{"compound": "HfO2", "space_group": "Pca21", "system": "La on Hf's site next to Mg on Hf's site", "method": "DFT-HSE06", "remark": "the host may rearrange around Mg_Hf(0)", "association energy (isolated defects minus complex) for neutral pair from neutral constituents [eV]": 1.23}
{"compound": "YCuSnS3", "space_group": "Pnma", "method": "DFT-r2SCAN", "mean atomic volume [A^3/atom]": 21.3}
{"compound": "Ba3ZrSn2O9", "space_group": "P-3m1", "system": "(01-12) surface, ending in half a plane of O over BaSnO, 2 O and BaZrO", "method": "DFT-r2SCAN", "position of filled surface states above the valence band edge [eV]": 0.49, "direction-averaged surface stress (tensile positive) [N/m]": 0.6}
{"compound": "sinoite (Si2ON2)", "system": "point defect B_Si", "method": "r2SCAN with HSE06 band edges", "remark": "further charges may be stable", "zero-phonon energy for electron capture at a centre of charge 0 [eV]": 4.92, "structural relaxation energy after a defect of charge 0 captures an electron [eV]": 0.99, "average phonon energy ⟨ħω⟩ for electron trapping at a defect of charge 0 [meV]": 103, "lower bound on the Huang–Rhys factor S for electron capture in charge state 0": 9.6, "classical nonradiative multiphonon (NMP) barrier for electron capture in charge state 0 [eV]": 3.91, "Eem (radiative e⁻ capture, initial charge 0) [eV]": 3.93}
{"compound": "Mg3MoO6(11-20) surface", "space_group": "R3", "system": "O termination above 2 O and, on the other side, 2 O termination above O", "method": "DFT-r2SCAN", "mean surface energy γ [J/m²]": 1.41, "position of filled surface states above the valence band edge [eV]": 1.31, "directionally averaged mean tensile surface stress f [N/m]": 1.6}
{"compound": "HfTaCr4(110) surface", "space_group": "F-43m", "system": "a half-occupied layer of Cr termination above HfTaCr2", "method": "DFT-r2SCAN", "displacement of surface chromium atoms away from the middle of the slab [Å]": -0.28}
{"compound": "CaCN2", "space_group": "R-3m", "system": "point defect S_N, optimal growth conditions for forming the defect", "method": "r2SCAN with HSE06 band edges", "formation energy at the VBM for charge state +1 [eV]": 1.80, "formation energy at the VBM for charge state 0 [eV]": 4.46, "formation energy at the VBM for charge state -1 [eV]": 7.32, "formation energy at the VBM for charge state -2 [eV]": 12.28, "formation energy at the VBM for charge state -3 [eV]": 17.71}
{"compound": "Na2NbO2(AsO4)", "space_group": "C2/c", "system": "(001) surface, a half-occupied layer of Na termination above O, from the bulk band edges", "method": "DFT-r2SCAN", "electron affinity [eV]": 3.45}
{"compound": "In2GeS", "space_group": "I-42d", "system": "neutral In vacancy, In-rich", "method": "r2SCAN+rVV10", "unrelaxed defect formation energy [eV]": 3.37}
{"compound": "Cu2SiTe3", "space_group": "Cc", "system": "point defect N_Te, 4a site at x = 0.38, y = 0.08, z = 0.13, growth conditions giving the lowest defect formation energy", "method": "r2SCAN+rVV10 with HSE06 band edges", "defect formation energy E^f for a mid-gap Fermi level [eV]": 2.72}
{"compound": "CaMgGeO4", "space_group": "Pnma", "method": "DFT-r2SCAN", "enthalpy of formation [eV atom⁻¹]": -2.69}
{"compound": "MoO3", "space_group": "P63/m", "system": "point defect Mo_i, equilibrated with the crystal's decomposition phases", "method": "r2SCAN with HSE06 band edges", "remark": "further charges may be stable", "formation energy at the VBM for charge state +6 [eV]": -5.36, "formation energy at the VBM for charge state +5 [eV]": -4.17, "formation energy at the VBM for charge state +4 [eV]": -1.90, "formation energy at the VBM for charge state +3 [eV]": 0.01, "formation energy at the VBM for charge state +2 [eV]": 2.30, "formation energy at the VBM for charge state +1 [eV]": 4.49}